{"compound": "ordered Cd0.5Zn0.5Te", "space_group": "No. 160", "method": "DFT (r2SCAN)", "remark": "without LO-TO splitting", "highest Γ-point phonon frequency [cm^-1]": 185}
{"compound": "CuAlSnSe4", "space_group": "No. 82", "method": "hybrid DFT (HSE06)", "remark": "without LO-TO splitting", "highest Γ-point phonon frequency [cm^-1]": 351}